Calculated properties

rhombohedral Hg4S2SeTe (space group R3m)
functional: Stillinger-Weber (force field)
volume: 27.7 Å³ per atom